Calculated properties

Q: What does ωB97M-V//r²SCAN+rVV10 give for the reaction Ru(acac)(CO)2* + H2 → RuH(CO)2* + Hacac on methylated amorphous SiO2 (a model of SiOCH), with 2.8 Si-CH3 and 1.4 OH per nm², carrying the product of O-H* + Ru(acac)2(CO)2 → O-Ru(acac)(CO)2* + Hacac (1.45 nm² cell) (remark: not checked against measurements; one patch of a glass that a learned potential made; the slab may have a lower form)?
A: The E$_a$ from the adsorbed state is 0.96 eV, the saddle-point energy relative to the isolated reactants is 0.43 eV, the E(adsorbed products) − E(separated reactants) is -0.78 eV, the reaction energy from the separated reactants to the separated products is 0.79 eV, the energy of the separated products relative to the separated reactants, with surface annealing is 0.66 eV and the byproduct desorption energy, E$_{des}$ is 1.57 eV.

Q: What does rev-vdW-DF2//r²SCAN+rVV10 give for Mo(CO)6 adsorbed on a full inhibitor layer of thiophene (bound by thiophene → C4H3S* + ½ H2; 3.9 per nm²), less one molecule per cell, on pristine TiN(100) (lateral cell area: 1.78 nm²) (remark: not checked against measurements)?
A: The adsorption energy for molecular (undissociated) adsorption, negative if favourable is -0.77 eV.

Task: estimate the rev-vdW-DF2//r²SCAN+rVV10 result for tetrakis(dimethylamido)hafnium adsorbed on a full inhibitor layer of p-toluidine (bound by toluidine + OH* → C7H8N* + H2O; 4.2 per nm²), less one molecule per cell, on amorphous HfO2 with 6.7 OH per nm² (1.19 nm² cell) (remark: not checked against measurements; one patch of a glass that a learned potential made).
Answer: adsorption energy for molecular (undissociated) adsorption, negative if favourable -0.73 eV

Q: What does transition-state theory on r²SCAN+rVV10 give for the reaction [C6H5N]H* + InCp → [C6H5N]In* + CpH (InCp = (cyclopentadienyl)indium) at a full inhibitor layer of aniline (bound by aniline + OH* → C6H6N* + H2O; 4.5 per nm²) on amorphous Al2O3 with 7.2 OH per nm² (1.11 nm² cell, gas at 10 Pa) (remark: not checked against measurements; from a constrained structure, not a true saddle; one patch of a glass that a learned potential made; the final products' energy is unknown; the slab has a lower form; with estimated vibrations)?
A: The log10 of the net turnover frequency in s⁻¹ at 150 °C, neglecting competing reactions is -39.6, the log10 of the net turnover frequency in s⁻¹ at 250 °C, neglecting competing reactions is -32.0 and the log10 of the net turnover frequency in s⁻¹ at 350 °C, neglecting competing reactions is -26.8.

Q: What does optB88-vdW//r²SCAN+rVV10 give for the reaction Ru(tmm)(CO)3 → C7H5O3Ru* + H* (by C-H scission; Ru(tmm)(CO)3 = tricarbonyl(trimethylenemethane)ruthenium) on clean Cu(100) surface (lateral cell area: 1.01 nm²) (remark: r2SCAN+rVV10 missed its lab check on barriers)?
A: The saddle-point energy relative to the isolated reactants is 0.43 eV.

Task: estimate the transition-state theory on rev-vdW-DF2//r²SCAN+rVV10 result for the reaction CH3S* → CH3* + S* at a full inhibitor layer of methanethiol (bound by MeSH → CH3S* + ½ H2; 8.1 per nm²) on clean W(110) surface (lateral cell area: 1.48 nm²) (remark: r2SCAN+rVV10 missed its lab check on layers' densities and losses; a higher saddle may lie on the way; other bonds change too; the products may lie far above their lowest places; with estimated vibrations).
Answer: log10 of the rate constant of the reverse reaction in s⁻¹ at 250 °C 6.9

Task: estimate the r²SCAN+rVV10 result for the reaction [C6H5N]H* + MoO2Cl2 → [C6H5N]MoOCl2(OH)* at a full inhibitor layer of aniline (bound by aniline → C6H6N* + ½ H2; 3.3 per nm²) on clean Ru(10$\bar{1}$0) surface (lateral cell area: 0.92 nm²) (remark: not checked against measurements; an unconfirmed saddle; its electronic state is in doubt; r2SCAN+rVV10's magnetism here may be an artefact).
Answer: saddle-point energy relative to the isolated reactants -0.13 eV and E$_a$ from the adsorbed state 0.99 eV

Task: estimate the r²SCAN+rVV10 result for the reaction Ru(dmpd)* + H2 → RuH* + Hdmpd on amorphous Si3N4 with 4.3 NH2 and 4.3 NH per nm², carrying the product of N-H* + Ru(dmpd)2 → N-Ru(dmpd)* + Hdmpd (lateral cell area: 1.16 nm²) (remark: not checked against measurements; its edge-sharing tetrahedra may be unusually reactive; one patch of a glass that a learned potential made; the precursor's own reaction is doubtful; the slab has a lower form).
Answer: E(adsorbed products) − E(separated reactants) 0.24 eV, reaction energy from the separated reactants to the separated products 2.49 eV and byproduct desorption energy, E$_{des}$ 2.25 eV